| formula | system | functional | remark | result |
|---|---|---|---|---|
| bare tetragonal SrTiO3(001), SrO-ended | etch step *OH + *OH → *O + H2O(g) (H2O forming from OH and a neighbouring OH; once the site has reacted with 2 HCl), 1.21 nm² cell | rev-vdW-DF2//r²SCAN+rVV10 | not checked against measurements; the initial surface may have a lower form | reaction energy (to the separated products) 1.37 eV |
| amorphous SiO2 with 4.1 × 10¹⁴ F atoms/cm² | reaction F* + BuSH → SBu* + HF (BuSH = butanethiol), 1.45 nm² cell | ωB97M-V//r²SCAN+rVV10 | not checked against measurements; one patch of a glass that a learned potential made; the slab has a lower form | reaction energy (from the separated reactants to the adsorbed products) 0.30 eV; reaction energy (from the separated reactants to the separated products) 0.56 eV; desorption energy of the gaseous product 0.26 eV |
| the reaction Ti(NH3)Cl3* → TiCl3* + NH3* on N/Ti-terminated TiN(100) | - | r²SCAN+rVV10//rev-vdW-DF2 | this method puts whole depositions too far uphill | reaction energy (each species adsorbed separately) 0.24 eV |
| the reaction SiOC(CF3)(CHC(CF3)(O))* → hfac* + Si* on Rh(111) | hfac: hexafluoroacetylacetonate | rev-vdW-DF2 | not checked against measurements | reaction energy (each species adsorbed separately) 0.31 eV |
| the reaction RhH(PF3)* → RhH* + PF3* on Al/Rh-terminated RhAl(110) | - | r²SCAN+rVV10//rev-vdW-DF2 | this method puts whole depositions too far uphill | reaction energy (each species adsorbed separately) 0.27 eV |
| amorphous TiO2 film surface with an areal OH density of 4.1/nm² | reaction [C2H5O]* + Hf(NMe2)4 → NMe2* + [C2H5O]Hf(NMe2)3 (Hf(NMe2)4 = tetrakis(dimethylamido)hafnium) at a full inhibitor layer of ethanol (bound by EtOH + OH* → C2H5O* + H2O; 4.1 per nm²), less one molecule per cell,, 1.46 nm² cell | r²SCAN+rVV10 | not checked against measurements; one patch of a glass that a learned potential made | reaction energy (from the separated reactants to the separated products) 0.02 eV |
| the reaction Mo(NH)Cl4* → MoNCl4* + H* on Mo/N-terminated β-Mo2N(001) | - | RPBE//rev-vdW-DF2 | this method puts whole depositions too far uphill | reaction energy (each species adsorbed separately) 0.27 eV |
| surface reaction cyclo[CH(CH2CH3)CH2CH2CH2CH2](ads) → cyclo[C(CH2CH3)CH2CH2CH2CH2](ads) + H(ads) on IrSi(011) (Si termination, b < a < c setting) | - | optB88-vdW//rev-vdW-DF2 | not checked against measurements | reaction energy (each species adsorbed separately) -0.23 eV |